monoclinic IGZO (InGaZnO4) (space group P2/m), Mg–W defect pair (Mg_{Zn}–W_{In}), Ga and Zn ordered in rows, charge +1, spin 1, on the In site with 6 O at a mean 2.19 Å, about C1 symmetry, nucleus: O with 1 W at 2.02 Å, 1 Mg at 2.05 Å and 2 In at 2.20 to 2.26 Å, 2.02 Å from the atom with the most spin; DD-PBE0 on HSE06 geometries (remark: sensitive to the k-mesh); isotropic part of the ¹⁷O hyperfine tensor -1.41 MHz; A_dip(¹⁷O) (A∥ = A_iso + 2A_dip) -2.92 MHz; ¹⁷O quadrupole coupling constant 1.77 MHz; integrated spin magnetization in the atom's Voronoi volume 0.050 electrons
β-Si3N4 (space group P63/m), C on Si's site, net spin 1 μB at charge -3 and 0 μB at charge -4; HISS (remark: one charge is never the lowest (negative U); it has rearranged away from the named sites; the same atoms are lower as another defect; an unsure charge correction); mass-weighted atomic displacement between the relaxed -3 and -4 charge states 4.96 amu^½ Å; maximum ionic displacement between the -3 and -4 charge states 0.57 angstrom
interstitial O near the Al2O3/Si(001) interface, 0.6 Å into the Si from interface 2, the lower (001) face of Si against Al2O3, bonded to 2 Si at charge 0, bonded to 2 Al at charge -2; TASK (remark: one site in one model; not converged with the cell's size; its depth differs with its charge; the same calculation in HSE06 missed its lab check); effective electron correlation energy, U_eff, of the defect in charge state -1 -1.40 eV
amorphous In-Ga-Zn oxide (In:Ga:Zn = 2:3:1), In atom (bonded to 6 O at 2.14 to 2.21 Å), defect-free, quenched sample 7; DFT (r2SCAN) (remark: such values missed their lab check, which had only other elements; a learned potential made the glass); ¹¹⁵In nuclear quadrupole coupling constant (C_Q) 90 MHz; electric-field-gradient (EFG) asymmetry η 0.66
monoclinic zirconia, Zr-site vanadium, net magnetization 1 μB (q = 0), 2 μB (q = -1); DFT (r2SCAN) (remark: the host also self-traps holes; from an extrapolated curve; such barriers missed their lab check, and real ones can be far lower); classical barrier for hole capture at charge state -1 (configuration-coordinate diagram) 0.42 eV
bare RuAl(110), Ni atom (bonded to 4 C, and to 2 Al and 2 Ru of the surface) of intact adsorbed NiCp2, coverage 1.00 per nm²; r2SCAN+rVV10 (remark: partly dissociated, with a bond stretched by over 18%); height above the topmost non-hydrogen atom of the adsorbate-free surface 1.7 angstrom
gaseous Cu(acac)(CO), name: (acetylacetonato)(carbonyl)copper; G0W0@ωB97X-D3(BJ)//ωB97X-D3(BJ) (remark: not checked against measurements); binding energy of occupied level 13, counted from the highest, with levels of like energy grouped 14.2 eV; binding energy of occupied level 14, counted from the highest, with levels of like energy grouped 14.3 eV; binding energy of occupied level 15, counted from the highest, with levels of like energy grouped 14.9 eV; binding energy of occupied level 16, counted from the highest, with levels of like energy grouped 15.9 eV; binding energy of occupied level 17, counted from the highest, with levels of like energy grouped 16.2 eV; binding energy of occupied level 18, counted from the highest, with levels of like energy grouped 16.4 eV
cubic ordered Ga0.75Al0.25P (space group P-43m), interstitial Si (Si_{i}), ordered alloy; r2SCAN with HSE06 band edges (remark: a lower state may be missing; the guest may have taken a host atom's site; a further charge may be stable); most positive stable charge state 4 e; lowest stable charge state -2 e
amorphous oxide with a metal composition of In:Ga:Zn = 1:2:1, Ga atom (bonded to 4 O; 3.89 Å from the defect) at an O vacancy with one H 2.4 Å away (charge -1; as H on metal; the missing O was bonded to 3 Ga; the metals nearest to the vacant site are Ga at 1.4 Å, Zn at 2.0 Å, Ga at 2.3 Å, Zn at 3.0 Å and Ga at 3.2 Å); DFT (r2SCAN) (remark: not checked against measurements; a learned potential made the glass; metals trap two of the electrons, and in HSE06 such forms are almost never as stable as charge +1; without the cell's charged background, about 0.2 eV higher per unit of positive charge; with the core hole its sign may differ); Ga 1s BE shift (initial state only) vs. mean Ga BE of the defect-free film 0.10 eV; defect-induced initial-state shift in the Ga 1s binding energy of the same atom 0.28 eV
amorphous ternary oxide containing gallium and zinc in a mole ratio of 1 to 1, Zn atom (bonded to 4 O at 1.96 to 1.99 Å), quenched sample no. 4, free of defects; HSE06 on r2SCAN geometries (remark: such values missed their lab check; a learned potential made the glass); QCC C_Q for Zn-67 -8.1 MHz
amorphous oxide with a metal composition of In:Ga:Zn = 3:2:1, O atom (bonded to 1 In and 2 Ga; 2.90 Å from the defect) at interstitial H (charge -1; as H on metal; nearest metals In at 1.8 Å, Zn at 2.1 Å, Ga at 2.7 Å, Zn at 3.1 Å and Ga at 3.5 Å); HSE06 on r2SCAN geometries (remark: such values missed their lab check; a learned potential made the glass; usually not the lowest form at this charge); ¹⁷O C_Q 5.10 MHz
bilayer of one H-WTe2 layer on one polar CuInP2S6 layer, √3×√3 on 1×1 cells, rotated by 30°, the polar layer strained to fit, the polar layer's dipole towards H-WTe2, which lies on its side with the Cu; r2SCAN+rVV10 (remark: not checked against measurements); layer-layer binding energy 20.19 meV/Å²; d_int (distance between the layers' facing atomic planes) 3.370 angstrom; change in electrostatic potential from the vacuum below to the vacuum above 0.619 V; electron transfer from the polar layer to H-WTe2 -2.66 ×10¹² cm⁻²